Those unreacted O-H bonds that were held in place (4 per cell) around the step Ru(chd)(CO)3 → Ru(chd)(CO)2* + CO (chd = 1,3-cyclohexadiene) on hydroxylated α-cristobalite SiO2(101) (single silanols, 4.9 OH/nm²) (1.6 nm² per periodic cell) was studied in finite-field PBEsol (remark: not checked against measurements; each bond is taken as a local mode), where its summed infrared intensity of their stretches (before the step, field normal to the surface) equals 24 km/mol. Within finite-field PBEsol, those unreacted O-H bonds that were held in place (19 per cell) around the step O-MoF5* + H2O → O-MoF4(OH)* + HF (earlier: MoF6 binds at O-H and loses F as HF) on (0001)-oriented α-Al2O3 with a hydroxylated surface (15.3 bridging OH sites/nm²) (1.4 nm² per periodic cell) (remark: not checked against measurements; each bond is taken as a local mode) is found to have a summed infrared intensity of their stretches (before the step, field normal to the surface) of 247 km/mol. Within finite-field PBEsol, those unreacted N-H bonds that were held in place (23 per cell) around the step N-H* + B2H6 → N-B2H5* + H2 on β-Si3N4(0001) with 6.0 NH2 and 6.0 NH per nm² (1.5 nm² cell) (remark: not checked against measurements; the product may have lower forms; each bond is taken as a local mode) is found to have a summed infrared intensity of their stretches (after the step, field normal to the surface) of 190 km/mol. Within finite-field PBEsol, those unreacted Si-H bonds that were held in place (8 per cell) around the step Ge2H6(g) → GeH3* + GeH3* (at two bonded surface atoms (bare Si and bare Ge)) on H-terminated Si(110) (apart from the reaction site) (1.3 nm² per periodic cell) (remark: not checked against measurements; the product may have lower forms; each bond is taken as a local mode) is found to have a summed infrared intensity of their stretches (after the step, field normal to the surface) of 39 km/mol. Within finite-field PBEsol, those unreacted N-H bonds that were held in place (5 per cell) around the step N-H* + MoO2Cl2 → N-MoO2Cl* + HCl on AlN(10-10) fully covered with Al–NH2 and N–H groups (one adsorbate per top-layer Al or N) (0.9 nm² per periodic cell) (remark: not checked against measurements; each bond is taken as a local mode) is found to have a summed infrared intensity of their stretches (before the step, field normal to the surface) of 115 km/mol.